Computed values

Within G0W0@ωB97X-D3(BJ)//ωB97X-D3(BJ), gaseous GaCl2(OtBu) (name: (tert-butoxo)dichlorogallium) (remark: not checked against measurements) is found to have a negative of the energy of occupied level 14 relative to vacuum, counted from the highest, degenerate levels grouped of 22.8 eV, a negative of the energy of occupied level 15 relative to vacuum, counted from the highest, degenerate levels grouped of 24.9 eV, a negative of the energy of occupied level 16 relative to vacuum, counted from the highest, degenerate levels grouped of 24.9 eV, a negative of the energy of occupied level 17 relative to vacuum, counted from the highest, degenerate levels grouped of 25.3 eV, a negative of the energy of occupied level 18 relative to vacuum, counted from the highest, degenerate levels grouped of 27.5 eV and a negative of the energy of occupied level 19 relative to vacuum, counted from the highest, degenerate levels grouped of 27.8 eV. B3-type AlN with cation-site occupancies of 16.7% B and 16.7% Lu (fully relaxed, single Al₃₂B₈Lu₈N₄₈ SQS) was studied in DFT (PBEsol) (remark: the same calculation in HSE06 missed its lab check), where its calculated bandgap energy (counting any defect levels) equals 1.8 eV. Within HSE06 on r2SCAN geometries, a Ga atom (neighbours O at 1.83, 1.88, 1.89 and 1.89 Å; nearest metal Ga at 3.10 Å; 1.94 Å from the defect) at an O vacancy (charge +2; the missing O was bonded to 2 In and 1 Ga; nearest metals Ga at 1.9 Å, In at 2.5 Å, In at 2.8 Å, In at 3.2 Å and In at 3.6 Å) in amorphous In-Ga oxide (In:Ga = 2:1) (remark: such values missed their lab check; a learned potential made the glass; includes a lasting rearrangement of the glass) is found to have a ⁷¹Ga quadrupolar coupling constant C_Q of 26.0 MHz and an EFG asymmetry parameter η of 0.31. Within DFT (PBEsol), the band of the torsion of OH bonded to Si (mixed with the C-O stretch of O bonded to Al and C; the lower in wavenumber of 2 such; one mode per cell) at the reacting site after the step O-SiMe3* + AlMe2(OiPr) → O-AlMe(OiPr)* + SiMe4 (earlier: SiMe3(NMe2) binds at O-H and loses NMe2 as HNMe2) on SiO₂(101) (α-cristobalite, 4.9 single silanols/nm²) (simulation cell of 1.6 nm²) (remark: not checked against measurements; the product may have lower forms) is found to have an IR band intensity per simulation cell (electric field along the surface normal) of 1.6 km/mol. the aqueous species Sb(C₂H₄NO₂)(OH)₅⁻ (octahedral, singlet, ligand bound by 1 amine N; ligand, in any protonation state: glycinate) was studied in ωB97M-V/SMD//B3LYP-D4 with 12 explicit outer waters, where its total outer-water charge (IAO) equals -0.28 e. isolated Ta(ads) at step B (triangular microfacet) of Ir(111) was studied in transition-state theory on PBEsol with r2SCAN+rVV10's prefactor (remark: the same calculation in r2SCAN+rVV10 missed its lab check on barriers; the prefactor is assumed, and may be tenfold off), where its rate constant k(25 °C) per path for descent of the step by the exchange mechanism equals 20000 s⁻¹, its rate constant k(100 °C) per path for descent of the step by the exchange mechanism equals 840000 s⁻¹, its rate constant k(250 °C) per path for descent of the step by the exchange mechanism equals 6e+07 s⁻¹ and its rate constant k(400 °C) per path for descent of the step by the exchange mechanism equals 6.5e+08 s⁻¹. Within r2SCAN with half a core hole, an O atom (neighbours Ga at 1.86 Å (which has 4 O), Ga at 1.89 Å (4 O), Zn at 1.99 Å (4 O); 2.47 Å from the defect) at an O vacancy (charge +2; the missing O was bonded to 2 Ga and 1 Zn; nearest metals Zn at 2.1 Å, Ga at 2.4 Å, Ga at 2.6 Å, Ga at 2.9 Å and Ga at 3.2 Å) in Ga-Zn-O in the amorphous phase (Ga:Zn at. ratio 5:1) (broadening = 1 eV, energy calibrated to expt. ZnO peak) (remark: not checked against measurements; a learned potential made the glass) is found to have a maximum cross-section σ_max of the 1st of 2 O K-edge absorption peaks of 1.54 Mb and a maximum cross-section σ_max of O K-edge absorption peak 2 of 2 of 0.59 Mb. Within rev-vdW-DF2, atomic Cl adsorbed on Ni-terminated δ-Ni2Si(100) (axes b < a < c) precovered with 7.6 O per nm² (1.05 nm² cell) (remark: this method missed its lab check on clean surfaces; the surface itself rearranges; the layer has a lower arrangement that the search missed; may include a further rebuilding of the surface) is found to have an E_ads (negative if bound) of -3.47 eV. Within r2SCAN on HSE06 geometries, substitutional Zn on the Ga site adjacent to substitutional Mg on the Ga site in GaN (gallium mononitride) (charge 0, spin 1, about Cs symmetry, nucleus: Ga with 4 N at 1.94 to 1.95 Å, 4.91 Å from the atom with the most spin, mean of 2 alike) (remark: probably depends on the cell's size; the isotropic part lacks core polarization; in a test radical the isotropic part was over 25% off the all-electron value) is found to have a ⁶⁹Ga isotropic hyperfine coupling of -22.2 MHz and a Ga-69 dipolar hyperfine constant A_dip (A∥ = A_iso + 2A_dip) of 1.05 MHz. A Ga atom (with a share of the trapped electrons; neighbours O at 1.94, 1.99 and 2.13 Å; nearest metal Ga at 2.92 Å; 1.89 Å from the defect) at an O vacancy (charge 0; the missing O was bonded to 3 Ga; nearest metals Ga at 1.9 Å, Ga at 2.2 Å, Ga at 2.4 Å, Ga at 2.6 Å and Ga at 3.9 Å) in In-Ga-O in the amorphous phase (In:Ga at. ratio 1:5) was studied in r2SCAN meta-GGA (remark: a learned potential made the glass), where its defect-induced increase in the s-electron population of the atom's sphere equals 0.23. Within r2SCAN meta-GGA, an O atom (bonded to 2 Ga and 1 Zn; to 2 Ga without the defect; 3.32 Å from the defect) at an O vacancy holding one H (charge +1; as H on metal; the missing O was bonded to 2 Ga and 1 Zn; nearest metals Ga at 2.1 Å, Zn at 2.4 Å, Ga at 2.5 Å, Ga at 2.6 Å and Zn at 3.2 Å) in amorphous Ga-Zn oxide (Ga:Zn = 2:1) (remark: such values missed their lab check; a learned potential made the glass) is found to have a ¹⁷O C_Q of 5.25 MHz and an EFG asymmetry parameter η of 0.33. one He atom on free-standing monolayer 1H-MoS2 with a vacancy of one Mo and all its six S neighbours was studied in transition-state theory on RPBE-D3(0) on r2SCAN+rVV10 geometries (remark: not checked against measurements; the empty opening is metastable; rough, by a factor of ten or more; no tunnelling), where its common logarithm of the passage rate in s⁻¹ through one opening from gas at 1 bar and 25 °C equals 0.6 and its common logarithm of the passage rate in s⁻¹ through one opening from gas at 1 bar and 400 °C equals 4.5. Within HSE06 hybrid DFT, substitutional Bi on the Al site in InAl₃As₄ [P4̄3m, #215] (ordered alloy) is found to have a free-to-bound emission linewidth at room temperature (electron capture in charge state +1) of 0.22 eV. Within LAK on r2SCAN geometries, a Zn atom (bonded to 4 O; to 5 O without the defect; 2.00 Å from the defect) at an O vacancy with one H 2.3 Å away (charge -1; as H on metal; the missing O was bonded to 1 Ga and 3 Zn; the metals nearest to the vacant site are Zn at 1.3 Å, Ga at 1.5 Å, Zn at 2.0 Å, Zn at 2.4 Å and Zn at 3.5 Å) in Ga-Zn-O in the amorphous phase (Ga:Zn at. ratio 1:5) (remark: such values missed their lab check; a learned potential made the glass; metals trap two of the electrons, and in HSE06 such forms are almost never as stable as charge +1) is found to have a ⁶⁷Zn C_Q of -36.3 MHz. A Zn atom (bonded to 4 O; 3.76 Å from the defect) at an O vacancy holding one H (charge +1; as H on metal; the missing O was bonded to 2 Ga and 2 Zn; nearest metals Zn at 1.8 Å, Ga at 1.9 Å, Ga at 2.4 Å, Zn at 2.4 Å and Ga at 3.5 Å) in amorphous mixed oxide of indium, gallium and zinc in the atomic proportions 1:3:6 was studied in r2SCAN meta-GGA (remark: not checked against measurements; a learned potential made the glass; without the cell's charged background, about 0.2 eV higher per unit of positive charge; with the core hole its sign may differ), where its Zn 1s binding energy shift in the initial-state approximation, relative to the Zn mean in the pristine film equals -0.08 eV and its ΔEB(Zn 1s, initial state) with respect to the same site in the defect-free cell equals 0.18 eV. Within rev-vdW-DF2 on r2SCAN+rVV10 geometries, the reaction S-S + HBr → S-Br + H-S of one molecule with one S-S bond in a-GeS₂ (at one 2.06 Å bond picked for a low transition state, with the attacked S bonded to 1 S and 1 Ge, and the leaving S to 2 S at an angle of 107° to the bond) (remark: barely checked against measurements; a learned potential made the glass; probably about 0.2 eV too low, to judge by coupled cluster on molecules; the highest of 3 saddles; a higher saddle may lie on the way) is found to have an E(TS) − E(free molecule) − E(empty glass) of 0.71 eV and an activation energy relative to the molecule's lowest-energy state next to the bond of 1.10 eV. Within rev-vdW-DF2, the reaction Ru(C2H5)Cp(CO)2* → Ru(C2H4)Cp(CO)2* + H* on CO-precovered Ru(0001) (7.5 nm⁻²) (A = 1.59 nm²) is found to have a C–H distance in the transition state, breaking bond of 1.62 Å, a magnitude of the imaginary vibrational wavenumber at the saddle point, slab kept rigid of 738 cm^-1, a net QTAIM charge on the adsorbate in the transition state of -0.58 e and a zero-point vibrational energy correction to the forward reaction barrier of -0.16 eV. Within ωB97M-V//r2SCAN+rVV10, the etch step SOCl2(g) → Cl (on 1 Hf) + SOCl (on 1 Hf and 1 O), with the surface's O-Hf formed, and Hf-O parted (SOCl2 breaking its S-Cl bond) on amorphous HfO₂ with an unpassivated surface (cell area 1.19 nm²) (remark: not checked against measurements; one patch of a glass that a learned potential made) is found to have a reaction barrier with respect to the adsorbed reactant of 0.45 eV, an ETS relative to the separated reactants of -0.99 eV and an Eb,rev of 2.16 eV. interstitial Ir in amorphous ZrO₂ (net charge +2, mean of per-cell minimum-energy sites) was studied in r2SCAN meta-GGA (remark: this method missed its lab check; a learned potential made the glass), where its shortest interatomic distance from Ir equals 2.00 Å. the reaction Si3H8* → SiH3SiH2* + SiH3* on Si-terminated CoSi2(111) precovered with 2.7 Me-amd per nm² (1.49 nm² cell, Me-amd: N,N'-dimethylacetamidinate) was studied in optB88-vdW//rev-vdW-DF2 (remark: the same calculation in rev-vdW-DF2 missed its lab check on clean surfaces' barriers; the layer has a lower arrangement that the search missed; the barrier may be too high, as the path starts above the reactants' lowest state; the layer rearranges into a higher form than its reference, and a lower one may exist; the clean surface's cell may differ in width), where its change in transition-state energy from the clean surface, with both energies relative to the gas equals 0.31 eV. Substitutional Si on the Ge site in alpha-quartz germanium(IV) oxide (charge 0, C2 symmetry, local vibrational mode: the 8th highest of 10, in a phonon gap) was studied in r2SCAN meta-GGA (remark: its lab check passed, but had no case like this), where its harmonic vibrational frequency equals 397 cm^-1 and its harmonic LVM frequency ω with ³⁰Si instead of ²⁸Si as the defect Si atom equals 395 cm^-1. An O atom (in OH; bonded to H, and to Si of the surface) of reacted H2O2 (split into 2 × OH (on Si)) on Si₀.₅Ge₀.₅(100)-(2×1):Cl with one Cl per dimer atom (θ = 0.82 nm⁻²) was studied in PBEsol ΔSCF on r2SCAN+rVV10 geometries (remark: one random arrangement of the alloy; other products may be lower), where its EB(O 1s) (adsorbate-free surface E_vac = 0, calibrated to one experimental line) equals 537.83 eV. A Ga atom (bonded to 5 O; to 4 O without the defect; 3.76 Å from the defect) at an O vacancy (charge 0; the missing O was bonded to 3 Ga; nearest metals Ga at 1.4 Å, Ga at 1.7 Å, Ga at 2.3 Å, Ga at 3.0 Å and Ga at 3.6 Å) in amorphous Ga₂O₃ was studied in r2SCAN meta-GGA (remark: not checked against measurements; a learned potential made the glass; with the core hole its sign may differ), where its Ga 1s binding energy shift in the initial-state approximation, relative to the Ga mean in the pristine film equals 0.08 eV and its ΔEB(Ga 1s, initial state) with respect to the same site in the defect-free cell equals 0.17 eV. Mg on Si's site next to Si on N's site in β-Si3N4 [P63/m] (on the N site with 3 Si neighbours at a mean 1.74 Å, net spin 0 μB at charge -1 and 1 μB at charge -2, in a metastable form at charge -1) was studied in r2SCAN meta-GGA (remark: this method missed its lab check), where its transition level ε(2−/−) measured from the VBM equals 3.19 eV and its transition level ε(2−/−) measured down from the CBM equals 1.80 eV.